[DFT (PBEsol)] orthorhombic NbMo (Cmmm), 8 GPa: near-Fermi-level density of states (DOS, window half-width ≈ 0.2 eV) = 0.600 states/eV per atom, ⟨vF⟩ = 7.969 10⁵ m/s
[rSCAN] CaF2 (Fm-3m): min. optical phonon freq. at Γ (imag. as negative) = 276.2 cm-1